First-principles data

crystal & symmetry & system & functional & result \\
\hline
AsMgPSn & No. 24 & temperature: 300, mass of: P, mass: 74.9 & Boltzmann equation in r2SCAN, with P's mass set to 74.9 & mean lattice thermal conductivity at 300 K by the Boltzmann equation in r2SCAN, with one element's mass changed 15.07 W/(m K); lattice thermal conductivity in its best direction at 300 K by the Boltzmann equation in r2SCAN, with one element's mass changed 15.89 W/(m K); lattice thermal conductivity in its worst direction at 300 K by the Boltzmann equation in r2SCAN, with one element's mass changed 14.26 W/(m K); ratio of the best direction's lattice thermal conductivity to the worst's at 300 K by the Boltzmann equation in r2SCAN, with one element's mass changed 1.11; mean lattice thermal conductivity with one isotope of each element at 300 K by the Boltzmann equation in r2SCAN, with one element's mass changed 15.40 W/(m K); mean width of the phonons, as a share of their frequency, at 300 K by the Boltzmann equation in r2SCAN, with one element's mass changed 0.62 % \\
AsAu$_3$Sr$_2$ & No. 44 & - & r²SCAN & net moment 0.00 μB/atom \\